Relaxed structures from a DFT study of Si on Sb's site at the Ga core of the 30° Shockley partial in GaSb (F-43m)

They can include metastable forms and reference structures, such as a clean host or a free molecule. Learned potentials proposed many of the starting structures, and made any amorphous part.

The defect in the dipole's cell (Ga288Sb287Si), relaxed in r2SCAN:
576
Lattice="23.1983 -21.2788 1.0439 21.9976 21.2788 -0.9209 0 0 17.3492" pbc="T T T"
Sb 13.515 10.182 -0.389
Ga 16.042 11.053 -0.25
Ga 31.074 11.06 -0.312
Sb 18.607 6.636 -0.198
Sb 26.135 6.601 -0.159
Ga 21.12 7.506 -0.163
Ga 28.625 7.494 -0.219
Sb 28.591 10.149 -0.228
Sb 21.087 10.164 -0.179
Ga 23.594 11.041 -0.174
Sb 16.068 13.718 -0.22
Ga 26.092 14.586 -0.168
Sb 23.718 3.077 -0.073
Ga 26.222 3.94 -0.08
Ga 18.678 3.981 -0.124
Sb 23.592 13.7 -0.137
Ga 18.591 14.594 -0.148
Sb 26.119 17.244 -0.087
Sb 18.655 17.254 -0.056
Ga 21.177 18.152 -0.03
Sb 21.36 -0.449 0.08
Ga 16.466 0.449 0.059
Ga 23.861 0.423 0.076
Sb 14.021 -0.481 0.15
Ga 14.038 -3.144 0.305
Ga 29.079 -3.083 0.273
Sb 31.685 -7.487 0.44
Sb 34.22 -3.873 0.437
Ga 11.609 -6.829 0.502
Ga 34.206 -6.557 0.535
Sb 11.627 -4.214 0.508
Sb 9.078 -7.585 0.639
Ga 6.607 -3.13 0.77
Ga 36.764 -3.037 0.93
Sb 6.65 -0.451 0.933
Ga 4.213 0.483 1.046
Sb 44.592 -0.458 1.183
Ga 42.114 0.445 1.251
Sb 4.566 3.125 1.304
Sb 36.912 -0.392 1.413
Ga 7.122 3.994 1.373
Sb 7.179 6.656 1.478
Ga 37.308 4.051 1.625
Sb 37.352 6.69 1.662
Ga 9.716 7.507 1.691
Sb 12.361 3.047 1.831
Sb 34.825 3.213 1.832
Ga 32.357 7.555 1.802
Sb 32.34 10.196 1.828
Ga 12.255 11.102 1.752
Ga 14.869 3.977 1.949
Sb 14.812 6.637 1.862
Sb 29.885 6.621 1.938
Sb 17.311 10.176 1.932
Ga 27.341 11.033 1.948
Sb 10.367 -0.673 2.004
Ga 29.939 3.963 2.022
Sb 22.378 6.619 2.014
Ga 17.332 7.515 1.955
Ga 24.881 7.495 2.005
Sb 24.843 10.152 1.991
Ga 19.828 11.05 1.987
Sb 19.839 13.711 2.025
Sb 27.331 13.686 1.981
Ga 22.35 14.593 2.043
Sb 27.475 3.019 2.083
Sb 19.948 3.09 2.068
Ga 22.455 3.962 2.084
Sb 22.401 17.253 2.133
Ga 24.907 18.152 2.109
Sb 25.186 -0.443 2.228
Sb 32.48 -0.425 2.167
Ga 20.105 0.439 2.244
Ga 22.762 -17.264 2.348
Sb 17.614 -0.449 2.289
Ga 12.737 0.439 2.263
Sb 20.26 -18.167 2.385
Sb 22.833 -14.608 2.432
Ga 25.344 -13.718 2.442
Ga 22.834 -6.634 2.441
Sb 22.776 -3.982 2.37
Ga 17.756 -3.103 2.396
Ga 25.278 -3.094 2.387
Ga 27.736 0.348 2.367
Ga 17.845 -13.709 2.497
Sb 17.853 -11.059 2.523
Sb 25.37 -11.06 2.474
Ga 20.352 -10.174 2.475
Ga 27.885 -10.174 2.52
Sb 20.332 -7.521 2.457
Sb 27.879 -7.516 2.494
Ga 15.314 -6.663 2.537
Sb 15.274 -4.007 2.482
Sb 30.329 -3.947 2.508
Ga 32.842 -3.042 2.523
Ga 30.387 -6.605 2.582
Ga 10.337 -3.263 2.615
Sb 32.94 -11.091 2.685
Ga 12.847 -10.225 2.663
Sb 12.834 -7.581 2.694
Sb 35.473 -7.498 2.739
Ga 34.779 0.702 2.678
Ga 7.825 -6.715 2.825
Sb 7.841 -4.071 2.885
Ga 38.005 -6.653 2.98
Ga 8.111 0.456 2.993
Sb 38.059 -3.991 3.072
Ga 40.606 -3.128 3.164
Sb 3.049 -0.457 3.219
Ga 0.575 0.456 3.286
Sb 40.875 -0.472 3.403
Ga 38.401 0.39 3.512
Sb 8.432 3.072 3.528
Sb 38.533 3.083 3.738
Ga 36.103 7.55 3.85
Ga 10.999 3.888 3.922
Sb 10.994 6.579 3.893
Sb 13.516 10.182 3.949
Ga 33.601 4.148 3.991
Sb 33.583 6.76 3.982
Ga 13.516 7.503 4.004
Ga 31.092 11.051 4.021
Sb 18.601 6.628 4.14
Ga 28.635 7.51 4.11
Sb 28.598 10.163 4.107
Ga 16.039 11.061 4.089
Sb 16.057 13.728 4.121
Sb 31.196 3.04 4.158
Sb 16.154 3.091 4.161
Ga 18.671 3.971 4.216
Ga 26.229 3.954 4.227
Sb 26.144 6.613 4.168
Ga 21.114 7.504 4.174
Sb 21.087 10.163 4.157
Ga 23.596 11.043 4.163
Sb 23.603 13.704 4.199
Ga 18.581 14.596 4.196
Ga 26.107 14.592 4.168
Sb 26.156 17.254 4.246
Ga 31.088 0.33 4.315
Sb 23.729 3.077 4.257
Sb 18.636 17.255 4.294
Ga 21.155 18.151 4.314
Sb 21.403 -0.449 4.397
Si 28.828 -0.45 4.398
Ga 16.298 0.445 4.428
Ga 23.898 0.419 4.375
Sb 23.997 -18.159 4.511
Ga 26.519 -17.256 4.524
Ga 21.514 -3.102 4.529
Sb 13.794 -0.475 4.544
Ga 19.015 -17.272 4.571
Sb 19.084 -14.613 4.647
Sb 26.595 -14.6 4.614
Ga 21.583 -13.719 4.609
Sb 21.604 -11.06 4.641
Ga 24.11 -10.168 4.638
Sb 24.101 -7.51 4.618
Ga 19.077 -6.644 4.627
Ga 26.612 -6.612 4.644
Sb 19.021 -3.991 4.562
Sb 26.581 -3.958 4.562
Ga 14.011 -3.125 4.646
Ga 29.037 -2.868 4.585
Ga 29.119 -13.716 4.679
Sb 29.157 -11.053 4.702
Ga 16.602 -10.185 4.702
Sb 16.583 -7.534 4.691
Sb 14.116 -11.093 4.797
Ga 31.682 -10.166 4.825
Sb 31.693 -7.49 4.767
Ga 11.547 -6.653 4.848
Sb 34.234 -3.873 4.765
Ga 34.214 -6.556 4.867
Sb 11.523 -3.981 4.861
Sb 9.072 -7.578 4.976
Ga 6.668 -3.142 5.101
Ga 36.802 -3.083 5.245
Sb 6.916 -0.475 5.21
Ga 34.862 0.688 5.188
Ga 4.416 0.456 5.336
Sb 44.506 -0.458 5.553
Ga 42.025 0.448 5.635
Sb 4.594 3.114 5.631
Sb 37.159 -0.464 5.696
Ga 7.137 3.986 5.691
Sb 7.191 6.651 5.802
Ga 37.333 4.055 5.919
Sb 37.361 6.693 5.996
Ga 9.723 7.507 6.021
Sb 34.865 3.19 6.079
Ga 12.255 11.104 6.089
Sb 12.322 3.028 6.188
Sb 14.799 6.62 6.204
Ga 32.35 7.567 6.183
Sb 32.339 10.205 6.185
Ga 14.849 3.953 6.294
Ga 29.932 3.97 6.289
Sb 22.38 6.62 6.347
Sb 29.88 6.628 6.274
Ga 17.322 7.505 6.292
Ga 24.884 7.493 6.334
Sb 24.843 10.15 6.327
Sb 17.308 10.168 6.266
Ga 19.826 11.044 6.322
Ga 27.34 11.028 6.287
Sb 27.325 13.68 6.326
Sb 32.692 -0.385 6.374
Ga 27.684 0.355 6.363
Sb 27.466 3.035 6.391
Sb 19.955 3.09 6.402
Ga 22.459 3.963 6.408
Sb 19.843 13.704 6.357
Ga 22.354 14.592 6.374
Ga 24.917 18.157 6.432
Ga 20.132 0.439 6.538
Sb 22.41 17.252 6.458
Sb 17.649 -0.453 6.56
Sb 25.154 -0.444 6.564
Sb 20.244 -18.165 6.727
Ga 22.752 -17.262 6.69
Sb 22.775 -3.983 6.711
Ga 17.759 -3.107 6.719
Ga 25.276 -3.096 6.698
Sb 22.828 -14.605 6.771
Ga 17.852 -13.706 6.829
Ga 25.338 -13.71 6.781
Sb 25.372 -11.052 6.81
Ga 20.353 -10.173 6.814
Sb 20.33 -7.52 6.8
Sb 27.889 -7.504 6.824
Ga 22.832 -6.635 6.78
Sb 15.277 -4.011 6.802
Sb 30.35 -3.921 6.758
Ga 32.869 -3.008 6.848
Ga 12.571 0.423 6.763
Sb 17.855 -11.056 6.863
Ga 27.888 -10.164 6.857
Ga 15.321 -6.665 6.862
Ga 30.401 -6.584 6.896
Sb 32.942 -11.092 7.019
Ga 12.848 -10.227 6.964
Sb 12.838 -7.585 6.959
Sb 35.468 -7.496 7.079
Ga 10.307 -3.258 7.14
Ga 7.819 -6.726 7.169
Ga 37.998 -6.649 7.332
Sb 7.817 -4.085 7.259
Sb 38.04 -3.985 7.438
Ga 40.582 -3.116 7.515
Sb 3.105 -0.45 7.479
Ga 7.939 0.482 7.499
Ga 0.628 0.458 7.563
Sb 10.291 -0.665 7.752
Sb 40.761 -0.452 7.797
Ga 38.269 0.478 7.944
Sb 8.393 3.094 7.885
Sb 38.505 3.138 8.087
Sb 10.984 6.586 8.234
Ga 36.105 7.561 8.184
Ga 10.978 3.9 8.272
Ga 33.634 4 8.299
Sb 33.622 6.659 8.306
Ga 13.51 7.505 8.342
Sb 13.516 10.182 8.285
Ga 28.626 7.495 8.449
Sb 28.592 10.149 8.445
Ga 16.042 11.053 8.424
Ga 31.074 11.061 8.361
Ga 31.393 0.459 8.543
Sb 16.173 3.088 8.497
Sb 31.17 3.108 8.475
Ga 26.221 3.943 8.547
Ga 18.678 3.981 8.548
Sb 18.607 6.636 8.476
Sb 26.135 6.603 8.503
Ga 21.12 7.507 8.509
Sb 21.087 10.164 8.496
Ga 23.595 11.041 8.5
Sb 16.068 13.718 8.453
Sb 23.592 13.7 8.539
Ga 18.591 14.594 8.527
Ga 26.092 14.586 8.507
Sb 28.895 -0.444 8.642
Sb 23.718 3.079 8.593
Sb 26.119 17.244 8.587
Sb 18.656 17.254 8.617
Ga 21.178 18.152 8.644
Sb 21.361 -0.449 8.741
Ga 16.466 0.449 8.734
Ga 23.862 0.424 8.706
Sb 24.008 -18.158 8.839
Ga 26.529 -17.258 8.849
Sb 14.021 -0.48 8.825
Ga 19.011 -17.269 8.916
Sb 26.601 -14.601 8.941
Ga 21.579 -13.72 8.949
Sb 19.007 -3.985 8.901
Sb 26.563 -3.975 8.89
Ga 21.504 -3.101 8.864
Ga 29.081 -3.084 8.92
Sb 19.078 -14.61 8.987
Ga 29.127 -13.726 9.009
Sb 21.604 -11.063 8.978
Sb 29.158 -11.059 9.035
Ga 16.593 -10.186 9.04
Ga 24.11 -10.174 8.976
Sb 16.568 -7.533 9.032
Sb 24.101 -7.518 8.953
Ga 19.064 -6.641 8.966
Ga 26.611 -6.63 8.977
Ga 14.038 -3.144 8.98
Sb 14.095 -11.067 9.134
Sb 31.686 -7.486 9.096
Sb 34.221 -3.873 9.101
Ga 31.68 -10.165 9.156
Ga 11.609 -6.828 9.176
Ga 34.207 -6.557 9.207
Sb 11.628 -4.214 9.183
Sb 9.078 -7.584 9.314
Ga 6.607 -3.13 9.445
Ga 36.764 -3.04 9.602
Sb 6.649 -0.451 9.608
Ga 4.213 0.484 9.72
Sb 44.594 -0.458 9.856
Ga 42.116 0.445 9.922
Sb 4.565 3.125 9.979
Ga 7.121 3.995 10.047
Sb 36.931 -0.394 10.087
Sb 7.179 6.656 10.152
Ga 37.312 4.052 10.298
Sb 37.353 6.691 10.336
Ga 9.716 7.509 10.364
Ga 12.255 11.101 10.426
Sb 12.361 3.047 10.506
Sb 34.828 3.215 10.503
Sb 14.812 6.637 10.537
Ga 32.36 7.559 10.474
Sb 32.341 10.2 10.501
Ga 14.87 3.977 10.624
Sb 29.887 6.627 10.61
Ga 17.332 7.515 10.63
Sb 17.311 10.175 10.607
Ga 27.342 11.032 10.622
Sb 10.367 -0.673 10.68
Sb 19.949 3.089 10.74
Sb 27.467 3.078 10.736
Ga 22.454 3.964 10.749
Ga 29.952 3.968 10.674
Sb 22.378 6.62 10.687
Ga 24.883 7.49 10.673
Sb 24.845 10.148 10.664
Ga 19.828 11.05 10.661
Sb 19.839 13.71 10.7
Sb 27.331 13.685 10.656
Ga 22.35 14.593 10.718
Sb 32.516 -0.437 10.8
Ga 27.638 0.422 10.821
Sb 22.401 17.252 10.808
Ga 24.907 18.152 10.784
Sb 25.14 -0.454 10.883
Ga 12.737 0.44 10.938
Ga 20.112 0.439 10.911
Ga 22.762 -17.264 11.022
Sb 22.777 -3.983 11.043
Ga 25.283 -3.107 11.041
Sb 17.619 -0.448 10.961
Sb 20.26 -18.167 11.058
Sb 22.833 -14.608 11.106
Ga 25.344 -13.72 11.115
Sb 25.37 -11.062 11.147
Ga 20.352 -10.174 11.149
Sb 20.332 -7.521 11.131
Ga 22.834 -6.638 11.113
Sb 30.351 -3.974 11.143
Ga 17.758 -3.103 11.07
Ga 17.846 -13.709 11.171
Sb 17.854 -11.058 11.197
Ga 27.885 -10.179 11.192
Sb 27.878 -7.521 11.164
Ga 15.315 -6.662 11.211
Ga 30.395 -6.631 11.246
Sb 15.275 -4.006 11.157
Ga 32.861 -3.053 11.202
Ga 12.848 -10.223 11.337
Ga 10.337 -3.263 11.289
Ga 34.803 0.702 11.341
Sb 32.939 -11.089 11.356
Sb 12.835 -7.58 11.368
Sb 35.474 -7.499 11.411
Ga 7.825 -6.716 11.5
Sb 7.84 -4.071 11.56
Ga 38.007 -6.654 11.655
Sb 38.061 -3.992 11.745
Ga 8.111 0.456 11.668
Ga 40.609 -3.129 11.838
Sb 3.048 -0.457 11.893
Ga 0.574 0.456 11.961
Sb 40.886 -0.473 12.077
Ga 38.416 0.391 12.185
Sb 8.431 3.073 12.202
Sb 38.536 3.083 12.411
Ga 36.109 7.555 12.524
Ga 10.999 3.89 12.597
Sb 10.993 6.581 12.567
Sb 13.515 10.182 12.624
Ga 33.624 4.164 12.664
Sb 33.588 6.773 12.657
Ga 13.515 7.503 12.679
Ga 31.093 11.051 12.696
Sb 16.155 3.09 12.836
Sb 31.207 3.085 12.833
Sb 18.602 6.628 12.815
Sb 26.144 6.615 12.844
Ga 21.115 7.503 12.849
Ga 28.638 7.508 12.785
Sb 21.088 10.162 12.832
Sb 28.598 10.162 12.781
Ga 23.598 11.039 12.838
Ga 16.039 11.061 12.764
Sb 16.057 13.728 12.796
Ga 26.107 14.592 12.843
Sb 23.719 3.082 12.932
Ga 18.673 3.97 12.89
Ga 26.215 3.958 12.905
Sb 23.604 13.701 12.874
Ga 18.581 14.595 12.871
Sb 26.156 17.253 12.921
Ga 23.892 0.43 13.049
Ga 31.279 0.401 12.985
Sb 18.636 17.255 12.97
Ga 21.155 18.151 12.989
Sb 28.806 -0.455 13.068
Sb 21.402 -0.45 13.072
Ga 16.303 0.445 13.102
Sb 23.996 -18.159 13.186
Ga 19.017 -17.273 13.245
Ga 26.518 -17.257 13.199
Sb 19.023 -3.99 13.236
Sb 26.547 -3.991 13.24
Ga 21.517 -3.103 13.203
Sb 13.798 -0.475 13.219
Sb 19.083 -14.614 13.322
Sb 26.595 -14.6 13.289
Ga 21.582 -13.722 13.283
Sb 21.6 -11.064 13.315
Ga 24.107 -10.178 13.312
Sb 24.092 -7.523 13.293
Ga 19.078 -6.643 13.301
Ga 26.604 -6.645 13.319
Ga 14.011 -3.125 13.32
Ga 29.057 -3.098 13.28
Ga 29.119 -13.718 13.354
Sb 29.156 -11.054 13.376
Ga 16.604 -10.182 13.377
Sb 16.584 -7.532 13.366
Sb 31.696 -7.496 13.442
Sb 34.244 -3.879 13.441
Sb 14.119 -11.089 13.472
Ga 31.683 -10.172 13.499
Ga 11.547 -6.653 13.522
Ga 34.218 -6.563 13.542
Sb 11.523 -3.981 13.535
Sb 9.072 -7.578 13.651
Ga 6.668 -3.143 13.776
Ga 36.811 -3.083 13.92
Sb 6.915 -0.475 13.885
Ga 34.891 0.695 13.854
Ga 4.415 0.456 14.011
Sb 44.507 -0.458 14.229
Ga 42.026 0.448 14.313
Sb 4.593 3.114 14.306
Sb 37.178 -0.465 14.37
Ga 7.136 3.986 14.366
Sb 7.19 6.651 14.477
Ga 37.339 4.056 14.595
Sb 37.363 6.694 14.671
Ga 9.722 7.508 14.697
Sb 34.871 3.194 14.755
Ga 12.255 11.103 14.765
Sb 12.322 3.029 14.862
Sb 14.799 6.62 14.879
Ga 32.352 7.569 14.86
Sb 17.308 10.167 14.941
Sb 32.339 10.206 14.861
Ga 14.85 3.953 14.968
Ga 29.943 3.972 14.987
Sb 22.381 6.619 15.024
Sb 29.88 6.63 14.952
Ga 17.322 7.505 14.967
Ga 24.886 7.487 15.017
Sb 24.844 10.145 15.004
Ga 19.827 11.043 14.997
Ga 27.34 11.027 14.963
Sb 19.843 13.704 15.032
Sb 27.325 13.679 15
Ga 22.354 14.591 15.049
Sb 32.742 -0.379 15.093
Sb 19.955 3.09 15.078
Sb 27.46 3.077 15.087
Ga 22.459 3.964 15.093
Sb 22.41 17.251 15.133
Ga 24.916 18.157 15.107
Sb 17.653 -0.453 15.236
Ga 20.138 0.439 15.22
Sb 25.104 -0.457 15.257
Ga 27.59 0.422 15.251
Sb 20.244 -18.165 15.402
Ga 22.752 -17.263 15.365
Sb 22.827 -14.606 15.447
Sb 22.772 -3.986 15.389
Ga 17.76 -3.107 15.394
Ga 25.278 -3.109 15.395
Ga 12.571 0.423 15.437
Ga 17.854 -13.706 15.504
Ga 25.337 -13.712 15.456
Sb 17.855 -11.056 15.538
Sb 25.371 -11.054 15.485
Ga 20.353 -10.174 15.49
Ga 27.888 -10.17 15.534
Sb 20.329 -7.52 15.475
Sb 27.888 -7.51 15.505
Ga 15.321 -6.665 15.537
Ga 22.831 -6.639 15.457
Sb 15.278 -4.011 15.476
Sb 30.374 -3.952 15.483
Ga 32.889 -3.015 15.525
Ga 12.848 -10.226 15.639
Sb 12.839 -7.585 15.634
Ga 30.408 -6.614 15.583
Sb 32.941 -11.091 15.697
Sb 35.468 -7.497 15.757
Ga 7.819 -6.727 15.844
Ga 10.306 -3.258 15.814
Sb 7.817 -4.086 15.933
Ga 37.998 -6.65 16.007
Sb 38.04 -3.986 16.116
Ga 40.582 -3.116 16.191
Sb 3.105 -0.45 16.154
Ga 0.627 0.458 16.239
Ga 7.939 0.482 16.173
Sb 10.291 -0.666 16.425
Sb 40.76 -0.452 16.475
Ga 38.267 0.478 16.628
Sb 8.393 3.094 16.559
Sb 38.506 3.138 16.765
Ga 10.978 3.9 16.947
Sb 10.984 6.586 16.909
Ga 36.105 7.56 16.859
Ga 33.634 3.998 16.978
Sb 33.623 6.658 16.983
Ga 13.51 7.504 17.017
Ga 31.396 0.457 17.244
Sb 16.173 3.088 17.171
Sb 31.171 3.107 17.169
Sb 28.898 -0.435 17.417
Sb 24.008 -18.159 17.514
Ga 26.529 -17.259 17.524
Ga 21.503 -3.102 17.545
Ga 19.012 -17.269 17.592
Sb 26.6 -14.602 17.617
Ga 21.579 -13.721 17.624
Sb 24.1 -7.518 17.631
Ga 19.064 -6.641 17.642
Sb 19.007 -3.986 17.576
Sb 26.562 -3.975 17.584
Sb 19.078 -14.611 17.663
Ga 29.127 -13.727 17.685
Sb 21.604 -11.063 17.654
Sb 29.158 -11.06 17.713
Ga 16.593 -10.186 17.716
Ga 24.11 -10.174 17.652
Sb 16.568 -7.533 17.707
Ga 26.611 -6.63 17.657
Sb 14.095 -11.068 17.81
Ga 31.679 -10.166 17.838
